| Crystal | Symmetry | System | Method | Remark | Result |
|---|---|---|---|---|---|
| (101)-oriented alpha-cristobalite SiO2 with a silanol number of 4.9 OH/nm2 (all single silanols) | - | reaction O-InMe(dmp)* + NH3 → O-In(NH2)(dmp)* + CH4 (co-reactant's ligand exchange; following O-H* + InMe2(dmp) → O-InMe(dmp)* + CH4; the grafted In is bonded to one O of the surface; dmp = 3-dimethylaminopropyl), in-plane supercell area of 1.63 nm² | RPBE//r2SCAN+rVV10 | not checked against measurements | adsorption energy prior to reaction (negative values indicate binding) -0.32 eV; energy of the separated products relative to the separated reactants for the best site identified -0.71 eV |
| 3C-carborundum | #216 | C_{Si}–V_{Si} complex, 3C polytype, charge -1, spin 3/2, about Cs symmetry, nucleus: Si with 4 C at 1.83 to 1.91 Å, 5.13 Å from the atom with the most spin | HSE06 | - | atomic spin population (Voronoi partitioning) 0.005 electrons; Ns↑ − Ns↓ in the atom's PAW sphere -0.003 electrons; p-orbital spin population in the atom's PAW sphere -0.006 electrons; d-orbital spin population in the atom's PAW sphere 0.008 electrons |
| Si-Si bond rupture of SiHF-Si under attack by HF2⁻ (with NH4⁺) in aqueous solution, on an edge of a ten-atom cage of silicon with H caps, as on a (100) face (cluster model) | - | associative mechanism, 3 additional explicit waters, preformed etchant complex at 1 mol/L | ωB97M-V/SMD//B3LYP-D4 | this method missed its lab check | electronic energy of the reactant complex relative to the isolated reactants -44.3 kJ/mol; electronic energy of the first transition structure (Si–F formation accompanied by H transfer) measured from the reactants at infinite separation -36.8 kJ/mol; electronic energy change from the separated reactants to the first intermediate (adduct) -49.2 kJ/mol; electronic energy ΔE of intermediate 2 (after bond scission, with a new group bound to the centre) referenced to the free reactants -1.6 kJ/mol; electronic energy of the third transition state relative to the separated reactants, Si-O forms and H transfer 13.2 kJ/mol; electronic energy of the product complex relative to the isolated reactants -151.9 kJ/mol |
| amorphous InGaZnO_x (In/Ga/Zn molar ratio 1/1/4) | - | O atom (neighbours Zn at 1.86 Å (which has 2 O), Zn at 1.94 Å (4 O), In at 2.06 Å (5 O); 3.39 Å from the defect) at an O vacancy holding one H (charge -1; as H on metal; the missing O was bonded to 1 In and 3 Zn; nearest metals Zn at 1.7 Å, Zn at 1.9 Å, Zn at 2.0 Å, In at 2.4 Å and Zn at 3.6 Å) | r²SCAN | not checked against measurements; a learned potential made the glass; it may ionize in a larger cell; metals trap two of the electrons, and in HSE06 such forms are almost never as stable as charge +1; includes a lasting rearrangement of the glass; without the cell's charged background, about 0.2 eV higher per unit of positive charge; with the core hole its sign may differ | O 1s binding energy shift in the initial-state approximation, relative to the O mean in the pristine film -0.53 eV; ΔEB(O 1s, initial state) with respect to the same site in the defect-free cell -1.33 eV |
| non-crystalline Ga-Zn oxide of metal composition Ga:Zn = 1:1 | - | Zn atom (bonded to 5 O; to 4 O without the defect; 3.98 Å from the defect) at interstitial H (charge -1; as H on metal; nearest metals Zn at 1.7 Å, Zn at 1.8 Å, Ga at 3.0 Å, Ga at 3.1 Å and Ga at 3.1 Å) | r²SCAN | not checked against measurements; a learned potential made the glass; usually not the lowest form at this charge; without the cell's charged background, about 0.2 eV higher per unit of positive charge; with the core hole its sign may differ | Zn 1s binding energy shift in the initial-state approximation, relative to the Zn mean in the pristine film -0.12 eV; ΔEB(Zn 1s, initial state) with respect to the same site in the defect-free cell -0.05 eV |
| gaseous Ta(NtBu)H2 | - | name: (tert-butylimido)dihydridotantalum | binary-encounter-Bethe (BEB) theory on G0W0 levels//ωB97X-D3(BJ) | not checked against measurements | total electron-impact ionization cross section at 8 eV 0.0866 Å²; total electron-impact ionization cross section at 10 eV 0.486 Å²; total electron-impact ionization cross section at 12 eV 1.52 Å²; total electron-impact ionization cross section at 15 eV 4.20 Å²; total electron-impact ionization cross section at 20 eV 9.11 Å²; total electron-impact ionization cross section at 30 eV 15.5 Å² |
| cyclo[CCCCHCH]* ⟶ CCHCHCC* on Ti5Si3(0001) with mixed Si/Ti termination | - | - | rev-vdW-DF2 | this method missed its lab check; the program warned about an electronic state | Ea from the adsorbed reactant 1.37 eV |
| otherwise clean InAs(001)-β2(2×4) surface | - | reaction Cl* → Cl(g) (desorption of a radical) at a surface As atom, a neighbouring As bears nothing, the dimer is a top one, 2.96 nm² cell | r2SCAN+rVV10 | - | length of the As-Cl bond to be cleaved, before cleavage 2.20 Å |
| bare Ru(0001) | - | band of the symmetric C-H stretch of CH3 bonded to three Ru (one mode per cell) at the reacting site after the step NMe2* → NMe* + CH3* (earlier: NMe2 is adsorbed alone), 1.0 nm² cell | r2SCAN+rVV10 | such values missed their lab check in r2SCAN+rVV10; the product may have lower forms | harmonic wavenumber 2775 1/cm; anharmonic vibrational frequency in the Morse approximation 2629 1/cm; harmonic frequency of the deuterated isotopologue (D replacing H) 1990 1/cm |
| Ni(iPr-dad)2 adsorbed on Al/Ni-terminated NiAl(110) precovered with 21.9 Ni per nm² | - | 1.64 nm² cell, iPr-dad: 1,4-diisopropyl-1,4-diazabutadiene | r2SCAN+rVV10//rev-vdW-DF2 | the same calculation in rev-vdW-DF2 missed its lab check on clean surfaces; may include the slab's own magnetism; it binds differently on the clean surface | adsorption energy difference from the bare surface (positive if weaker) -1.96 eV |
| Ir(111), with a quarter layer of O in fcc hollows (2×2) | - | Cl atom (bonded to Ir of the surface) of reacted WOCl4 (split into Cl3OW (on Ir and O) and Cl (on Ir)), coverage 0.98 per nm² | r2SCAN+rVV10 | other products may be lower | r(Cl_ads–Ir_surf) 2.31 Å; vertical offset Δz from the highest non-H atom of the pre-adsorption surface 1.1 Å |
| amorphous InGaZnO_x (In/Ga/Zn molar ratio 1/2/1) | - | O atom (bonded to 3 Ga; 2.83 Å from the defect) at an O vacancy holding one H (charge -1; as H on metal; the missing O was bonded to 1 In and 2 Ga; nearest metals Ga at 1.7 Å, Ga at 2.1 Å, Ga at 2.5 Å, In at 3.2 Å and In at 3.4 Å) | r²SCAN | such values missed their lab check; a learned potential made the glass; metals trap two of the electrons, and in HSE06 such forms are almost never as stable as charge +1; includes a lasting rearrangement of the glass; the sign means little, as η is near 1 | ¹⁷O C_Q -3.07 MHz; EFG tensor asymmetry 1 |
| SnS-type SnSiSeTe monolayer with Si and Se on top and Sn and Te on the bottom | - | zero polar displacement, variable-cell relaxed | LDA | not checked against measurements; the gap closes away from the polar form, so it's sensitive to the k-mesh | energy relative to the polar phase 191.73 meV per 4-atom cell |
| BN | F-43m | interstitial B, net spin 0 μB at charge +3 and 1 μB at charge +2 | DD-r2SCAN | one charge is never the lowest (negative U); such values missed their lab check | vertical electron photoionization energy of the defect in charge state +2 5.52 eV; vertical photoluminescence energy for hole capture at charge +2 1.16 eV |
| Hf(CH3) adsorbed on Hf/N-terminated HfN(100) | - | - | optB88-vdW//rev-vdW-DF2 | the same calculation in rev-vdW-DF2 missed its lab check | ΔEf (vs. Hf(s), CH4(g), H2(g)) 1.45 eV |
| OH/H-terminated Ge(100)-(2×1) (one of each per dimer, all OH on the same side of the dimer row) | - | band of the Ge-O stretch of OH bonded to Ge (2 modes per cell) at the reacting site after the step O-H* + Hf(NEtMe)4 → O-Hf(NEtMe)3* + HNEtMe, in-plane cell area of 1.3 nm² | PBEsol | the product may have lower forms | intensity-weighted band center in the harmonic approximation 649 1/cm |
| H diffusion along the coincidence interface of W(001) with TiN(001) | - | coincidence-site match of 8:9 surface cells, θ = 45°, TiN strain -0.2%, -0.2% | r²SCAN | this method missed its lab check; an idealized interface | energy penalty for substitutional occupancy by H relative to its most stable state there 0.09 eV; energy of interstitial H above the most favourable H configuration there 0.00 eV |
| zircon-type ZrSiO4 | - | point defect N_{O} | HSE06 | - | minimum N–Si interatomic distance in charge state -1 1.66 Å; N displacement from the ideal lattice site, charge state -1 0.06 Å |
| freestanding Al2O3 thin film with (001) surfaces and 6 cation layers derived from the bulk θ structure (C2/m) | - | 2×1 slab supercell, top and bottom each binding 2 HCl per 34 Å² cell, (hkl) in the 11.8 × 2.9 × 5.6 Å setting | r2SCAN on r2SCAN+rVV10 geometries | not checked against measurements | mean HCl uptake energy per molecule, relative to the adsorbate-free film (negative if downhill) -2.184 eV |
| amorphous InGaZnO_x (In/Ga/Zn molar ratio 3/2/1) | - | Zn atom (bonded to 4 O at 1.93 to 2.11 Å), pristine structure from quench run 3 | LAK on r2SCAN geometries | such values missed their lab check; a learned potential made the glass | ⁶⁷Zn quadrupolar coupling constant C_Q 21.4 MHz |
| Al2La | #227 | C_{i}–V_{Al} complex | r2SCAN + defect scattering theory | not checked against measurements; probably only metastable against splitting into two defects | residual resistivity increase per at.% of defects, dilute limit 48.9 μΩ cm per at.% |
| NbSi2 (niobium disilicide) | #180 | manganese diffusion via vacancies, substituting for Nb, as a complex with a vacant Nb site | PBEsol on r2SCAN geometries | - | Mn magnetic moment in the lowest-energy configuration 0 μ_B |
| an N vacancy near the interface of SiO2 on the polar faces of GaN | - | 5.9 Å into the GaN from interface 2, the N face, (000-1), of GaN against SiO2 | HSE06 | one site in one model; a metastable level; an unsure charge correction; this method missed its lab check | (+3/+2) charge transition level above the VBM of GaN 0.72 eV |
| HfZrO4 (hafnium zirconate) | #7 | Y_{Zr}–Y_{Zr} complex, polar orthorhombic phase, Hf and Zr in alternate (001) planes, charge 0, atom: O with 1 Hf at 1.99 Å and 2 Y at 2.11 to 2.21 Å, 2.1 Å from the defect | PBEsol ΔSCF on r2SCAN geometries | such values missed their lab check | O 1s core-level shift relative to the same site in the perfect crystal -0.67 eV; O 1s core-level shift with respect to the site-averaged pristine bulk value -0.89 eV |